DFT results

compound  space group  case  theory  remark  result
amorphous Ga-Zn-O with Ga:Zn = 2:1  -  O atom (bonded to 2 Ga and 2 Zn; 3.95 Å from the defect) at interstitial H (charge -1; as a hydroxyl; nearest metals Ga at 2.4 Å, Ga at 2.4 Å, Ga at 2.5 Å, Ga at 2.5 Å and Ga at 2.6 Å)  LAK on r²SCAN geometries  such values missed their lab check; a learned potential made the glass; metals trap two of the electrons, and in HSE06 such forms are almost never as stable as charge +1  ¹⁷O quadrupole coupling constant (C_Q) 1.60 MHz
(001) face of bare monoclinic HfO<sub>2</sub>  -  ordered monolayer of the sulfonic acid C8H18O3S (R-SO3H → RSO3* + H*, R = octyl, H* on a surface anion)  optB88-vdW on rev-vdW-DF2 geometries  not checked against measurements; a small difference, which magnifies errors; at one density or more, includes a rearrangement of the surface  grafting energy per additional molecule between grafting densities of 2.53 and 3.79 nm⁻² (negative = favourable) -3.8 eV
uncovered Pt(111) substrate  -  one impact of a neutral 4 eV Xe atom, projectile launched 45° from the normal, aimed to miss one top-layer platinum atom by 1.72 Å and another by 1.99 Å, 0 K substrate, depths taken from the highest host atom, negative above it  r²SCAN molecular dynamics  one trajectory, not a mean  nearest-neighbor distance d<sub>NN</sub> of the projectile at 1.3 fs 4.45 angstrom; nearest-neighbor distance d<sub>NN</sub> of the projectile at 27.2 fs 4.12 angstrom; nearest-neighbor distance d<sub>NN</sub> of the projectile at 53.7 fs 3.65 angstrom; nearest-neighbor distance d<sub>NN</sub> of the projectile at 80.2 fs 3.09 angstrom; nearest-neighbor distance d<sub>NN</sub> of the projectile at 107.3 fs 2.58 angstrom; nearest-neighbor distance d<sub>NN</sub> of the projectile at 136.7 fs 2.32 angstrom
amorphous In-Ga-O with In:Ga = 1:5  -  Ga atom (bonded to 4 O; to 5 O without the defect; 2.22 Å from the defect) at an O vacancy holding one H (charge +1; as H on metal; the missing O was bonded to 3 Ga; nearest metals Ga at 2.0 Å, Ga at 2.2 Å, Ga at 2.7 Å, Ga at 3.0 Å and Ga at 3.3 Å)  DFT-r2SCAN  not checked against measurements; a learned potential made the glass; includes a lasting rearrangement of the glass; without the cell's charged background, about 0.2 eV higher per unit of positive charge; with the core hole its sign may differ  initial-state Ga 1s binding energy relative to the average for gallium in the defect-free film 0.54 eV; ΔE<sub>B</sub>(Ga 1s, initial state) with respect to the same site in the defect-free cell 0.49 eV
a vacancy of In beside a vacancy of Se in free-standing monolayer InSe  -  -  dielectric-dependent range-separated hybrid r²SCAN  the defect holds the carrier little better than the perfect sheet does; such values missed their lab check  trap level E<sub>t</sub> − E<sub>v</sub> (2+/+) -0.19 eV; trap depth E<sub>c</sub> − E<sub>t</sub> (2+/+) 3.37 eV; CTL (+2/+1) w.r.t. vacuum -7.14 eV
reaction Ru(cod)(CO)3* + O* → Ru(cod)(CO)2* + CO2* on Ru(0001)  -  cod: 1,5-cyclooctadiene  rev-vdW-DF2  this method puts whole depositions too far uphill; a ligand is bound by another atom than usual  reaction energy with each species adsorbed separately 0.97 eV
hexagonal Os  P6<sub>3</sub>/mmc, No. 194  isolated 3.09 nm thick (10-10) slab, 26-atomic-layer slab, Os termination on both sides, each cut 0.79 Å above the adjacent layer, 300 K, current ∥ [1-210]  PBEsol + non-self-consistent spin-orbit coupling on rescaled r²SCAN geometries  not checked against measurements; functionals differ widely on its moments  G<sub>ball</sub>/W (ΔE<sub>F</sub> = -0.2 eV) 41.5 G₀/nm; G<sub>ball</sub>/W (ΔE<sub>F</sub> = -0.1 eV) 41.4 G₀/nm; G<sub>ball</sub>/W (ΔE<sub>F</sub> = +0.1 eV) 42.2 G₀/nm; G<sub>ball</sub>/W (ΔE<sub>F</sub> = +0.2 eV) 41.7 G₀/nm
Ti2/4H-SiC(0001):H (one H on each top-layer Si)  -  energetically lowest form found, including reactive binding to the surface  rev-vdW-DF2  the same calculation in r2SCAN+rVV10 missed its lab check; it reacts with the surface, and a lower structure may well be missing  cluster binding energy per atom vs. separated adatoms on the surface (positive = bound) 1.67 eV; formation energy per metal atom (reference: bulk metal) 1.89 eV; cluster binding energy per atom with respect to atoms in vacuum (> 0 if bound) 3.50 eV
HCO adsorbed on N-terminated ε-TaN(10-11)  -  -  rev-vdW-DF2  -  closest C(ads)–Ta(surf) contact 2.20 angstrom; closest O(ads)–Ta(surf) contact 2.07 angstrom; C–H bond length in the adsorbate 1.10 angstrom; C–O bond length in the adsorbate 1.41 angstrom
Ruddlesden-Popper Sr2TiO4 with 2 Ca for Sr in 4 formula units  -  lowest arrangement found, stress-free, space group Cm, the ideal Ruddlesden-Popper cell's axes a ≤ b  DFT-PBEsol  not checked against measurements; its symmetry isn't settled; includes local shifts around the defects  average Ti polar off-centering along a 0.000 angstrom; mean Ti polar displacement along the b axis 0.004 angstrom; c component of the average Ti polar displacement 0.008 angstrom; ionic polarization calculated from formal charges 0.7 μC/cm2
anatase (TiO<sub>2</sub>)  -  Sc dopant on a Ti site (ScTi), charge-state-specific ground-state geometry  DFT-HSE06  not checked against measurements  change in defect formation energy at -1.5% volumetric strain under hydrostatic deformation, charge state -1, Fermi level at the VBM 123 meV; E<sub>form</sub>(ε<sub>biax</sub> = -2%) − E<sub>form</sub>(ε<sub>biax</sub> = 0), (001) plane, q = -1, E<sub>F</sub> = E<sub>V</sub> 251 meV; change in defect formation energy at -1% strain under uniaxial stress along [100], charge state -1, Fermi level at the VBM 53 meV
2×1-reconstructed Si(100) slab with both atoms of every dimer singly H-terminated  -  N atom (in C9H24HfN3; bonded to 2 C and Hf; one of 3 alike) of the adsorbed product of the step Si-H* + Hf(NEtMe)4 → Si-Hf(NEtMe)3* + HNEtMe, adsorption density 0.85 nm⁻²  r²SCAN+rVV10  the product may have lower forms  d_N-C 1.45 angstrom; d_N-Hf 2.00 angstrom; Δz above the uppermost heavy atom of the adsorbate-free surface 3.3 angstrom
reaction Al(CH<sub>3</sub>)<sub>2</sub>* + TaBr<sub>5</sub>* → Al(CH<sub>3</sub>)<sub>2</sub>Br* + TaBr<sub>4</sub>* on the Al-terminated Al<sub>3</sub>Ta(110) surface  -  -  rev-vdW-DF2  this method missed its lab check; a lower minimum lies just before the saddle; the top lies below the separated reactants or products  energy barrier measured from the isolated adsorbed reactants -0.14 eV
isolated neutral N–In atom pair  -  head-on approach along the lowest potential curve found, at the stated c.m. energy  scalar-relativistic r²SCAN  not checked against measurements  distance of closest approach r<sub>0</sub> at E = 1000 eV 0.4442 angstrom; distance of closest approach r<sub>0</sub> at E = 3000 eV 0.2852 angstrom
beta-Si<sub>3</sub>N<sub>4</sub>  -  O-C pair (ON–CSi), charge +1, Cs symmetry, local vibrational mode: the highest of 3, mainly a stretch of N-C  DFT-r2SCAN  -  ¹²C→¹³C isotope shift of the harmonic frequency for the defect's C atom -30.8 cm⁻¹; harmonic ¹⁴N → ¹⁵N isotope shift for an N atom 1.38 Å from the defect C atom -9.5 cm⁻¹
bare C54-TiSi2(001)  -  C atom (bonded to 3 H and C; one of 2 alike) of intact adsorbed AlMe2(OiPr), coverage 0.64 per nm²  r²SCAN+rVV10  the thin slab distorts; the surface is metastable, as it has a lower form; a bond of the surface opens  d_C-H 1.09 angstrom; bond length d(C-C) 1.52 angstrom; Δz above the uppermost heavy atom of the adsorbate-free surface 3.7 angstrom
Ti(HF)NF<sub>3</sub>* → TiNF<sub>3</sub>* + HF* on N/Ti-terminated TiN(100)  -  -  rev-vdW-DF2  freeing the products takes more than this barrier; a reactant or product has no intact minimum  r(Ti···F) of the scissile bond in the transition structure 3.48 angstrom; magnitude of the imaginary vibrational wavenumber at the saddle point, slab kept rigid 44 cm⁻¹; net Bader charge of the adsorbate at the transition state -1.42 e; ZPE correction to E<sub>a</sub>,fwd 0.01 eV
a-WO<sub>3</sub> surface (4.1 OH nm⁻²) representing the native oxide of tungsten  -  reaction O-H* + MoO2Cl2 → O-MoOCl2(OH)*, supercell area of 1.46 nm²  r²SCAN+rVV10  one patch of a glass that a learned potential made  q<sub>B</sub>(reacting H, TS) from Bader charge analysis 0.66 e; q<sub>B</sub>(reacting Mo, TS) from Bader charge analysis 2.59 e
amorphous In-Zn-O with In:Zn = 2:1  -  O atom (bonded to 3 In; to 4 In without the defect; 1.77 Å from the defect) at interstitial H (charge +1; as a hydroxyl; nearest metals In at 2.4 Å, In at 2.7 Å, In at 2.8 Å, In at 2.9 Å and In at 3.3 Å)  DFT-r2SCAN  not checked against measurements; a learned potential made the glass; without the cell's charged background, about 0.2 eV higher per unit of positive charge; with the core hole its sign may differ  initial-state O 1s binding energy relative to the average for oxygen in the defect-free film -0.44 eV; ΔE<sub>B</sub>(O 1s, initial state) with respect to the same site in the defect-free cell -0.34 eV
a-Al<sub>2</sub>O<sub>3</sub> (7.2 OH/nm²)  -  reaction Mo(CO)6 → Mo(CO)5* + CO at a full inhibitor layer of 1-octanethiol (bound by OctSH + OH* → C8H17S* + H2O; 4.5 per nm²), supercell area of 1.11 nm²  HSE06-D3(BJ)//r²SCAN+rVV10  not checked against measurements; from a constrained structure, not a true saddle; one patch of a glass that a learned potential made; the slab has a lower form  transition-state energy referenced to the reactants at infinite separation 4.11 eV; activation barrier relative to the adsorbed state 4.55 eV
step in which surface-bound Al(N(CH<sub>3</sub>)<sub>2</sub>)2 and CoCl<sub>2</sub> react to leave Al(N(CH<sub>3</sub>)<sub>2</sub>)2Cl and CoCl bound to the (110) face of CoAl terminated by aluminum and cobalt  -  -  rev-vdW-DF2  -  r(Co···Cl) of the scissile bond in the transition structure 2.65 angstrom; Al-Cl bond length in the transition state (forming bond) 2.43 angstrom; magnitude of the imaginary vibrational wavenumber at the saddle point, slab kept rigid 21 cm⁻¹; net Bader charge of the adsorbate at the transition state -1.00 e; ZPE correction to E<sub>a</sub>,fwd -0.02 eV
the gas-phase ion-pair formation e⁻ + EtNH2 → CH3CHNH2⁺ + H⁻ + e⁻  -  parent molecule: ethylamine  r²SCAN-D4//ωB97X-D3(BJ)  not checked against measurements  thermodynamic energy threshold E<sub>thr</sub> at 0 K 8.75 eV
reaction Sc(acac)2* + H* → Sc(acac)* + Hacac* on Al/Sc-terminated Al3Sc(111)  -  Hacac: acetylacetone (enol), acac: acetylacetonate  harmonic transition-state theory on r²SCAN+rVV10//rev-vdW-DF2  the same calculation in rev-vdW-DF2 missed its lab check on barriers; the saddle is only one stage's, and another may be higher; the barrier may be too low, as DFT didn't follow the whole path; DFT didn't follow the whole path; the saddle is mainly another motion than the bond's breaking  log10 k<sub>fwd</sub> (s⁻¹ per site, unit coverages) at 200 °C -18.3; log10 k<sub>fwd</sub> (s⁻¹ per site, unit coverages) at 300 °C -12.6; log10 k<sub>fwd</sub> (s⁻¹ per site, unit coverages) at 400 °C -8.6; log10 of the site-normalized backward rate constant in s⁻¹ at unit coverages, 300 °C 4.1
dissociative electron ionisation of an isolated CoOI molecule into CoI⁺, atomic oxygen and 2 outgoing electrons  -  -  B2GP-PLYP-D3(BJ)//ωB97X-D3(BJ)  not checked against measurements  thermodynamic energy threshold E<sub>thr</sub> at 0 K 12.67 eV